Simulation summary

DFT (r2SCAN) run on orthorhombic zirconium copper germanide (Zr₃Cu₄Ge₄) (Immm, #71) finished: density ρ = 7.86 g/cc, energy above the lowest-energy combination of other phases = 16 meV atom⁻¹, atomization energy per atom = 4.90 eV atom⁻¹, DOS at E_F = 0.44 per eV per atom
r2SCAN+rVV10 run on BaSrAlGe (P3m1) finished: density ρ = 3.67 g/cc, energy above the lowest-energy combination of other phases = 164 meV atom⁻¹, atomization energy per atom = 3.41 eV atom⁻¹, DOS at E_F = 0.72 per eV per atom
r2SCAN+rVV10 run on zinc-blende AlAs (F-43m) finished: density ρ = 3.72 g/cc, energy above the lowest-energy combination of other phases = -608 meV atom⁻¹, atomization energy per atom = 4.01 eV atom⁻¹ [observed: density = 3.76 g/cm³ (zincblende), cohesive energy = 4 eV per atom (zincblende)]
vdW-DF-cx run on tetragonal silver tungsten selenide (Ag₂WSe₄) (I4̄2m, #121) finished: density ρ = 6.56 g/cc, energy above the lowest-energy combination of other phases = 135 meV atom⁻¹